Calculated properties

* Al8SbAs7 (F-43m), F on As's site, an ordered alloy, on the 24g site with 4 Al neighbours at a mean 2.47 Å, with the pure elements as reservoirs: r2SCAN with HSE06 band edges (remark: not checked against measurements) formation energy with Fermi level in mid gap -1.57 eV, most stable charge with Fermi level in mid gap 0.00 e
* bare tetragonal SrTiO3(001), SrO-ended, ordered monolayer of C6H6O (R-OH → RO* + H*, R = phenyl, H* on a surface anion), areal density 3.3 nm⁻², 1-molecule supercell: rev-vdW-DF2 (remark: not checked against measurements) reaction energy per molecule (from the uncoated surface and the gas, negative if favourable) -1.84 eV, reaction energy per area (from the uncoated surface and the gas, negative if favourable) -6.1 eV/nm²
* the reaction HCOOH* → HCOO* + H* on Ru(10-15) precovered with 1.2 dmpd per nm², 1.69 nm² cell, dmpd: 2,4-dimethylpentadienyl: rev-vdW-DF2 O-H distance in the transition state (breaking bond) 1.33 Å, magnitude of the transition state's imaginary frequency (rigid slab) 1077 cm-1, net Bader charge on the adsorbate in the transition state -0.40 e, zero-point correction to the forward barrier -0.19 eV
* a-InGaZnO (In:Ga:Zn = 10:1:1), In atom (with a share of the trapped electrons; neighbours O at 2.11, 2.12 and 2.14 Å; H at 2.25 Å; nearest metal In at 2.87 Å; 1.47 Å from the defect) at an O vacancy with one H 2.3 Å away (charge -1; as H on metal; the missing O was bonded to 3 In; the metals nearest to the vacant site are In at 1.5 Å, In at 1.9 Å, In at 2.3 Å, In at 3.1 Å and In at 3.5 Å): DFT-r2SCAN (remark: such values missed their lab check, which had only other elements; a learned potential made the glass; it may ionize in a larger cell; metals trap two of the electrons, and in HSE06 such forms are almost never as stable as charge +1) quadrupole coupling C_Q of ¹¹⁵In -161 MHz, field-gradient asymmetry η 0.46
* a-SiO₂ with 4.1 F atoms/nm², etch step (*O)3SiF + HF(g) + NH3(g) → (*O)2SiF2 + *OH + NH3(g) (HF breaking the Si-O back bond, with NH3 as the proton's relay), reacting Si: initial d(Si-F) = 1.56 Å, d(Si-O) = 1.61, 1.62, 1.64 Å, 1.64 Å bond broken, 1.45 nm² supercell: RPBE//r2SCAN+rVV10 (remark: r2SCAN+rVV10 missed its lab check on barriers; one patch of a glass that a learned potential made; one site of one small amorphous model; the surface is metastable, as it has a lower form) activation barrier (from the adsorbed state) 0.15 eV, transition-state energy (relative to the separated reactants) -0.08 eV, reverse barrier (from the adsorbed products) 1.52 eV, overall barrier (largest rise from any state to a later one, desorption included) 0.37 eV
* hexagonal niobium nitride NbN (P-6m2, hexagonal), vacancy-mediated migration of beryllium, substitutional on the Nb site, paired with a Nb vacancy, chemical potentials limited by the elemental phases or spontaneous vacancy formation, competing compounds neglected: PBEsol on r2SCAN geometries (remark: the same calculation in r2SCAN missed its lab check; diffusion in real samples may be far faster) activation energy of diffusion with equilibrium vacancies (Nb-rich) 5.25 eV, activation energy of diffusion with equilibrium vacancies (N-rich) 2.59 eV
* N on C's site with added H near the interface of nitrided SiO2 on the polar faces of 4H-SiC, 3.8 Å into the 4H-SiC from interface 1, the Si face, (0001), of 4H-SiC against nitrided SiO2: DFT-r2SCAN (remark: one site in one model; not checked against measurements) binding energy (positive if bound) relative to interstitial H 4.9 Å into the 4H-SiC (Fermi level at mid-gap of 4H-SiC) 0.67 eV, binding energy (positive if bound) relative to interstitial H 4.9 Å into the 4H-SiC (Fermi level at the CBM of 4H-SiC) 0.84 eV
* bare Cu(111) surface, band of the C-C stretch of CH bonded to two C and Cu (mixed with the C-C stretch of CH bonded to two C; the lower in wavenumber of 2 such; one mode per cell) at the reacting site after the step RuCp2 → Ru(C5H5)* + C5H5*, lateral cell size 0.9 nm²: r2SCAN+rVV10 (remark: such values missed their lab check in r2SCAN+rVV10; the product may have lower forms) harmonic wavenumber 1090 cm-1, harmonic wavenumber with D in place of H 1034 cm-1
* zero-bias junction of FE Hf₀.₅Zr₀.₅O₂(001) (Pca2_1) with Ta-terminated TaN(111) on both sides, t = 8 cation planes, cation-ordered alloy, rock-salt TaN strained to lattice-match the film, sharp single-domain model, P measured from the cubic fluorite phase, 1/2 O vacancies per outermost cation at the top interface, P directed away from the top interface: RPBE on r2SCAN+rVV10 geometries (remark: not checked against measurements; an electrode reconstructed; an electrode reconstructed in the reference capacitor) shift of the top interface's electron barrier from the stoichiometric interface's 0.24 eV
* In₂O₃ with an amorphous structure, O atom (bonded to 3 In; 2.67 Å from the defect) at an O vacancy (charge 0; the missing O was bonded to 3 In; nearest metals In at 1.9 Å, In at 2.0 Å, In at 2.3 Å, In at 2.5 Å and In at 3.4 Å): DFT-r2SCAN (remark: such values missed their lab check; a learned potential made the glass; it may ionize in a larger cell; includes a lasting rearrangement of the glass) quadrupole coupling C_Q of ¹⁷O 5.81 MHz, field-gradient asymmetry η 0.31
* tetragonal Os-Al compound Os₂Al₃ (I4/mmm, tetragonal), freestanding 1.76 nm thick membrane with (110) surface orientation, made, 8-layer slab at 300 K, current in the [1-10] direction: DFT-r2SCAN (remark: not checked against measurements) ballistic conductance per width 12.2 G₀/nm, ballistic conductance per cross-sectional area 0.536 ×10¹⁵ S/m², ratio to the bulk's ballistic conductance per area 0.961, ratio to the bulk's conductivity (at the same constant relaxation time) 0.573
* reaction Al(C2H5)(Cp)* → Al(Cp)* + C2H5* on Al/Cu-terminated θ-CuAl2(101): harmonic transition-state theory on r2SCAN+rVV10//rev-vdW-DF2 (remark: the same calculation in rev-vdW-DF2 missed its lab check on barriers) log10 of the forward rate constant in s⁻¹ (200 °C) 6.5, log10 of the forward rate constant in s⁻¹ (300 °C) 7.5, log10 of the forward rate constant in s⁻¹ (400 °C) 8.2, log10 of the backward rate constant in s⁻¹ (300 °C, per site at unit coverages) 5.8
* Si(100)-(2×1) with H-saturated dimers (1 H on each dimer Si), one impact of a neutral 25 eV H atom, normal incidence, aim point 0.1 Å from the highest-lying Si, line–atom distances 0.58 Å (H, 1.4 Å above top) and 0.10 Å (Si, at top), 0 K slab: r2SCAN molecular dynamics (remark: not checked against measurements; the pseudopotentials make the closest collision's repulsion too low; a longer run might end differently; one trajectory, not a mean) number of the slab's bonds left broken 0.00
* bare β-Si3N4(0001), surface N atom (bonded to 2 Si, and to Al of the adsorbate; 0.2 Å below the adsorbate-free surface's top heavy atom) beside intact adsorbed AlEt3, coverage 0.67 per nm²: r2SCAN on r2SCAN+rVV10 geometries (remark: the surface is metastable, as it has a lower form; at best metastable, as a reacted form is lower) Bader charge of N (ground state) -2.28 e, Bader charge of N (with the core hole, counting its charge) -1.71 e
* wurtzite BeO, migration of the zinc interstitial, path: the lowest for long-range travel within one plane, charge 0: DFT-HSE06 (remark: a rival form or path lies close; not checked against measurements) migration volume (positive if pressure raises the barrier) 1.9 Å³, slope of the migration barrier with tensile biaxial strain in the (001) plane 30 meV/%, slope of the migration barrier with tensile strain under uniaxial stress along [100] (minimum over orientations) -21 meV/%, slope of the migration barrier with tensile strain under uniaxial stress along [100] (maximum over orientations) 31 meV/%
* gaseous Ga2(NEt2)2(tBu)2Cl2, from the crystal with space group P-1, 1 formula unit per primitive cell: rev-vdW-DF2 lowest harmonic wavenumber 10 cm-1
* non-crystalline In-Zn oxide of metal composition In:Zn = 5:1, O atom (bonded to 3 In and 1 Zn; 3.44 Å from the defect) at interstitial H (charge +1; as a hydroxyl; nearest metals In at 2.6 Å, In at 2.7 Å, In at 2.8 Å, In at 2.9 Å and In at 3.0 Å): LAK on r2SCAN geometries (remark: such values missed their lab check; a learned potential made the glass) quadrupole coupling C_Q of ¹⁷O 2.83 MHz
* inward diffusion of C at the N-terminated ε-TaN(10-11) surface, 1.2 C atoms/nm², from its most stable site on the surface to that up to 2.15 Å deep: rev-vdW-DF2 + harmonic transition-state theory (remark: not checked against measurements; rough, as the saddle is mainly a motion of other atoms) log10 of the rate constant in s⁻¹ (200 °C) -6.5, log10 of the rate constant in s⁻¹ (300 °C) -3.1, log10 of the rate constant in s⁻¹ (400 °C) -0.7
* a-InGaZnO (In:Ga:Zn = 3:1:2), O atom (neighbours Ga at 1.98 Å (which has 4 O), Zn at 2.11 Å (4 O), In at 2.12 Å (5 O), Ga at 2.22 Å (5 O); 2.39 Å from the defect) at an O vacancy (charge 0; the missing O was bonded to 3 In and 1 Ga; nearest metals In at 1.5 Å, Ga at 1.8 Å, In at 2.3 Å, In at 2.4 Å and Zn at 3.0 Å), 1 eV broadening applied, energy calibrant: measured ZnO peak: r2SCAN with half a core hole (remark: such values missed their lab check; a learned potential made the glass; it may ionize in a larger cell) onset of the O K-edge absorption (where the cross-section reaches 0.25 Mb) 530.95 eV, centroid of the O K-edge absorption (over 528 to 548 eV) 538.52 eV, peak energy of the O K-edge absorption (1st of 3 peaks) 534.9 eV, peak energy of the O K-edge absorption (2nd of 3 peaks) 537.5 eV, peak energy of the O K-edge absorption (3rd of 3 peaks) 545.5 eV
* (2×1)-reconstructed bare diamond(100) surface with unbuckled dimers, O atom (in OH; bonded to H, and to C of the surface) of reacted H2O (split into OH (on C) and H (on C)), coverage 0.99 × 10¹⁴ cm⁻²: r2SCAN ΔSCF on r2SCAN+rVV10 geometries (remark: other products may be lower) core-level O 1s binding energy (from the vacuum level of the adsorbate-free surface, calibrated to one measured line) 538.13 eV
* reaction Ni(EtCp)2* → Ni(cyclo[C(CHCH3)CHCHCHCH])(EtCp)* + H* on Ni/Si-terminated NiSi(111) precovered with 2.6 Si per nm², simulation cell of 1.54 nm² in the surface plane: rev-vdW-DF2 C-H distance in the transition state (breaking bond) 1.63 Å, magnitude of the transition state's imaginary frequency (rigid slab) 551 cm-1, net Bader charge on the adsorbate in the transition state -0.64 e, zero-point correction to the forward barrier -0.19 eV
* reactant complex of the gas-phase protolysis MgCp2 + N2H4 → Mg(NH2NH)Cp + CpH, singlet state: PBE0-D3(BJ)//ωB97X-D3(BJ) (remark: not checked against measurements) enthalpy at 298 K relative to the separated reactants -40.3 kJ/mol
* tetragonal gallium aluminum antimonide GaAlSb₂ (P-4m2, tetragonal), titanium dopant on an aluminum site, ordered phase of the alloy: r2SCAN+rVV10 with HSE06 band edges (remark: such peaks were too low in GaN; this method missed its lab check on levels) emission peak if radiative (electron capture at charge +1) 0.72 eV
* the second intermediate in the aqueous cleavage of the Al-N bond of AlCl2(H2O)-NHAl(OH)2(H2O) (a cluster model of AlN) by HF2⁻, 3 further explicit waters, etchant at 1 mol/L, a path on which the metal first binds the new group; at this point: with the bond whole and a new group other than water on the metal: ωB97M-V/SMD//B3LYP-D4 Al-N Wiberg bond order (bond to the leaving group) 0.45, intrinsic atomic orbital charge on the central Al 1.33 e, intrinsic atomic orbital charge on the leaving N -1.06 e